Computed values

Task: estimate the r2SCAN ΔSCF result for a Ga atom (with a share of the trapped electrons; neighbours O at 1.91, 1.94 and 1.95 Å; nearest metal Ga at 2.43 Å; 1.55 Å from the defect) at an O vacancy with one H 2.9 Å away (charge -1; as H on metal; the missing O was bonded to 4 Ga; the metals nearest to the vacant site are Ga at 1.4 Å, Ga at 1.5 Å, Ga at 2.4 Å, Ga at 3.5 Å and Ga at 3.8 Å) in amorphous In-Ga oxide (In:Ga = 1:5) (remark: not checked against measurements; a learned potential made the glass; metals trap two of the electrons, and in HSE06 such forms are almost never as stable as charge +1; without the cell's charged background, about 0.2 eV higher per unit of positive charge).
Answer: Ga 2p BE shift vs. mean Ga BE of the defect-free film -0.31 eV

Task: estimate the HSE06 ΔSCF on r2SCAN geometries result for a Ga atom (with a share of the trapped electrons; neighbours O at 1.85, 1.90 and 1.95 Å; nearest metal Ga at 2.39 Å; 1.49 Å from the defect) at an O vacancy (charge 0; the missing O was bonded to 3 Ga; nearest metals Ga at 1.5 Å, Ga at 1.6 Å, Ga at 2.8 Å, Ga at 3.1 Å and Ga at 3.7 Å) in amorphous gallium-zinc oxide (5:1 Ga:Zn) (remark: not checked against measurements; a learned potential made the glass).
Answer: Ga 2p BE shift vs. mean Ga BE of the defect-free film -0.24 eV

Task: estimate the LAK ΔSCF on r2SCAN geometries result for a Ga atom (neighbours O at 1.82, 1.84, 1.85 and 1.88 Å; nearest metal Zn at 2.84 Å; 3.35 Å from the defect) at an O vacancy (charge +2; the missing O was bonded to 1 Ga and 3 Zn; nearest metals Zn at 2.2 Å, Ga at 2.3 Å, Zn at 2.5 Å, Zn at 2.6 Å and Ga at 3.1 Å) in amorphous indium gallium zinc oxide with an atomic ratio of In:Ga:Zn = 1:3:6 (remark: not checked against measurements; a learned potential made the glass; includes a lasting rearrangement of the glass; without the cell's charged background, about 0.2 eV higher per unit of positive charge).
Answer: Ga 2p BE shift vs. mean Ga BE of the defect-free film -0.12 eV

Task: estimate the HSE06 ΔSCF on r2SCAN geometries result for a Ga atom (neighbours O at 1.82, 1.83, 1.83 and 1.94 Å; nearest metal In at 3.06 Å; 3.17 Å from the defect) at interstitial H (charge +1; as a hydroxyl; nearest metals Ga at 2.5 Å, In at 2.5 Å, Ga at 2.7 Å, In at 2.7 Å and Ga at 3.0 Å) in amorphous indium-gallium oxide (3:1 In:Ga) (remark: not checked against measurements; a learned potential made the glass; includes a lasting rearrangement of the glass; without the cell's charged background, about 0.2 eV higher per unit of positive charge).
Answer: Ga 2p BE shift vs. mean Ga BE of the defect-free film 0.09 eV